| Crystal | Symmetry | System | Functional | Remark | Density of states at the Fermi level [states/(eV atom)] |
|---|---|---|---|---|---|
| orthorhombic PdSi | Pnma | free-standing (001) nanofilm (thickness 1.84 nm), 24 atomic planes, both surfaces ending in Si 0.73 Å above the adjacent Pd plane as cut | PBEsol + non-self-consistent spin-orbit coupling on rescaled r²SCAN geometries | - | 0.327 |
| cubic ScAl3 | Pm-3m | randomly distributed substitutional Re on Al sites, concentration 16% on the aluminum sublattice, 12.0 per 100 sites overall | LDA on PBEsol geometries | - | 0.46 |
| cubic Al | Fm-3m | randomly distributed substitutional W on Al sites, 2.9 for every 100 atomic sites of the perfect crystal | r²SCAN on PBEsol geometries | - | 0.37 |
| cubic Cu | Fm-3m | randomly distributed substitutional I on Cu sites, 5.8 for every 100 atomic sites of the perfect crystal | LDA on PBEsol geometries | the lattice partly rebuilt itself on relaxing; a cell changed shape, which a film might not allow; not fully relaxed | 0.29 |